Calculated properties

Compound & Symmetry & Functional & Cell volume per atom [Å3/atom] \\
\hline
Ti$_3$PtO & Pm$\bar{3}$m & MS-B86bl & 13.6 \\